HfZr3CN3 (P3m1), F substituting for C, 1 in 4 / PET-MAD-S 1.6 (machine-learned potential) / substitution energy E_sub: -3.03 eV
As (Cmce), Ge substituting for As, 1 in 24 / PET-OMat-S (machine-learned potential) (remark: doubtful: it includes the strain energy of another functional's geometry) / substitution energy E_sub: 0.45 eV
orthorhombic Pd3Ni4Ge4Si (Fmm2), palladium-site zinc (Zn_Pd) (site 1 of 2), 1 in 6 / DFT-LDA (remark: doubtful: it includes the strain energy of another functional's geometry) / substitution energy E_sub: 0.73 eV
tetragonal Ca4In2N (I41/amd), nitrogen-site selenium (Se_N), 1 in 4 / PBE+D3 (remark: doubtful: it includes the strain energy of another functional's geometry) / substitution energy E_sub: -0.31 eV
infinite-layer CaCuO2, calcium-site antimony (Sb_Ca), 1 in 8 / GGA-PBE (remark: doubtful: it includes the strain energy of another functional's geometry) / substitution energy E_sub: 4.49 eV
CdZnTe2 (P3m1), B substituting for Zn, under +1.5% of biaxial strain in the (0001) plane, 1 in 9 / MACE-MPA-0 (machine-learned potential) / substitution energy E_sub: 3.14 eV
FeB-type lanthanum monosilicide, silicon-site arsenic (As_Si), 1 in 16 / PBE+D4 (remark: doubtful: it includes the strain energy of another functional's geometry) / substitution energy E_sub: -0.71 eV
rhombohedral zinc metastannate (R32), tin-site antimony (Sb_Sn), 1 in 8 / PET-OMat-S (machine-learned potential) / substitution energy E_sub: 0.95 eV